Simulation summary

CsGaC₂O₆ (space group P-1, No. 2) / HSE / cell parameter a 4.797 Å / c lattice constant 20.75 Å / calculated density 3.889 g/cm^3 / mean distance to the closest neighbouring atom 1.529 Å / avg. distance from Ga to its 6 NNs 1.978 Å
AgInGeO₄(100) slab (space group I-4, No. 82), film thickness 13.5 Å / GGA-PBEsol / specific surface energy 0.72 J m⁻²
La₃Sn₄Bi (space group I4/mcm, No. 140), substitutional magnesium on the tin site, 1-in-16 replacement / HSE12s / average DOS within approximately ±0.4 eV of the Fermi level 0.469 states/eV per atom
CsIF6 (space group R-3), (11-20) surface, 12.2 Å film / AM05 (remark: doubtful: it includes the strain energy of another functional's geometry) / specific surface energy 0.17 J m⁻²
Hg2Zn4S3Se3 (space group P1), Cd substituting for Zn (site 2 of 4), 1 in 8 / r²SCAN+D3(BJ) / theoretical widest gap in the density of states around EF 0.864 eV / theoretical energy gap between occupied and unoccupied states 0.864 eV
WIrCo2 (space group Cmcm), (010) surface, 8.9 Å film / r²SCAN / specific surface energy 3.24 J m⁻²
ordered SrAu₂In₀.₅Ga₁.₅ (space group P-4m2, No. 115), neutral strontium-site vacancy, 30-atom host supercell / HSE / average DOS within approximately ±0.4 eV of the Fermi level 0.385 states/eV per atom
Li₂TlI₃ (space group P-4m2, No. 115), substitutional mercury on the thallium site, 1-in-4 replacement / GGA-PBEsol (remark: doubtful) / M_tot per cell 0.333 μB / maximum local spin moment 0.074 μB
WSTe (space group Pmma) / HSE06+D3 / cell parameter a 13.62 Å / b lattice parameter 3.320 Å / c lattice constant 5.694 Å / calculated density 8.861 g/cm^3 / mean distance to the closest neighbouring atom 2.490 Å / average layer-to-layer distance 6.811 Å
TbTi₂Ga₄(101) slab (space group I4/mmm, No. 139), film thickness 4.2 Å / HSE / theoretical VBM–CBM gap 0.00 eV
Ca₃MgPd₈ (space group P1, No. 1) / HSE / average DOS within approximately ±0.4 eV of the Fermi level 0.374 states/eV per atom
Rh₅CoAl₄(110) slab (space group P4/mmm, No. 123), film thickness 8.3 Å / GGA-PBEsol / work function φ 4.85 eV
Hf4C3Sb (space group P63/mmc), P substituting for C (site 1 of 2), 1 in 18 / SG4 (remark: doubtful) / average DOS within approximately ±0.4 eV of the Fermi level 0.346 states/eV per atom
Ga₄BP₄Sb, film with its surfaces parallel to the (11-20) planes, ca. 8 Å thick, in the ordered crystal's own setting / HISS (remark: doubtful: this k-mesh is coarse for a metal) / electron affinity χ 4.14 eV
CdGeBr₄ (space group C2/m, No. 12), 2D sheet, layer number N = 1 / GW (G0W0@r²SCAN) / theoretical Eg (direct) 5.224 eV
FePdSb₄(001) slab (space group P2₁/c, No. 14), film thickness 9.6 Å / optB88-vdW (remark: doubtful: it includes the strain energy of another functional's geometry) / specific surface energy 0.74 J m⁻²
AgCuSbS₄ (space group Imma, No. 74), neutral copper antisite on the antimony site, 28-atom supercell, referenced to the pure elements / MACE-MPA-0 (machine-learned potential) / ΔEf 1.21 eV
CaAgGe₂(110) slab (space group Pnma, No. 62), film thickness 9.2 Å / r²SCAN / specific surface energy 0.86 J m⁻²
zincblende boron nitride, substitutional mercury on the boron site, 1-in-27 replacement / r²SCAN+D3(BJ) / M_tot per cell 1 μB / maximum local spin moment 0.163 μB
ordered Hf₀.₇₅Zr₀.₂₅Se₁.₇₅Te₀.₂₅ (space group P3m1, No. 156), neutral hafnium-site vacancy (site 2 of 3), 36-atom host supercell / HSE06+D3(BJ) / average DOS within approximately ±0.4 eV of the Fermi level 0.207 states/eV per atom
Sr₂Au₄ZnGe₃ (space group P-4m2, No. 115), neutral gold-site vacancy (site 3 of 3), 30-atom host supercell / HSE / average DOS within approximately ±0.4 eV of the Fermi level 0.329 states/eV per atom
Ti6Ir5 (space group Cmmm), neutral Ir interstitial, 33-atom cell, Ir-rich / r²SCAN+SOC (remark: doubtful: it includes the strain energy of another functional's geometry) / ΔEf -1.63 eV
SrMg2As2 (space group P-3m1), (10-11) surface, 10.1 Å film / r²SCAN / ionization potential (IP) 3.96 eV
Ca2LaCu (space group P4mm), (110) surface, 5.1 Å film / LDA / work function φ 2.80 eV
ordered Ge₀.₅Si₂Sn₀.₅C₂ (space group I-4, No. 82), neutral silicon-site vacancy, 40-atom supercell, referenced to the pure elements / GGA-PBEsol / ΔEf 3.56 eV
HfTi₂Al₄(101) slab (space group I4/mmm, No. 139), film thickness 12.4 Å / LDA / work function φ 4.59 eV
MoPd₃(11-20) slab (space group R-3m, No. 166), film thickness 5.5 Å / r²SCAN / average DOS within approximately ±0.2 eV of the Fermi level 0.898 states/eV per atom
Pt₂PdAu₉ (space group P4/mmm, No. 123), neutral gold-site vacancy (site 1 of 4), 24-atom host supercell / TM / average DOS within approximately ±0.4 eV of the Fermi level 0.484 states/eV per atom
SrMgZn (space group P-6m2), (11-20) surface, 12.0 Å film / r²SCAN / work function φ 3.03 eV
PtNi₂Cu₄ (space group R3m, No. 160) / rev-vdW-DF2 / average DOS within approximately ±0.4 eV of the Fermi level 0.807 states/eV per atom / maximum local spin moment 0.009 μB
Ba4In2O (space group I41/amd), (001) surface, 7.6 Å film / r²SCAN / mean distance to the closest neighbouring atom 2.970 Å / height difference between the highest and lowest nuclei in the film 5.425 Å / smallest interatomic separation 2.712 Å
CaY2Zn2, (100) film, about 12 Å thick (on the ordered crystal's own axes) / GGA-PBEsol / cell parameter a 3.715 Å / b lattice parameter 8.196 Å / mean distance to the closest neighbouring atom 2.902 Å / vertical distance between the top and bottom atoms 10.03 Å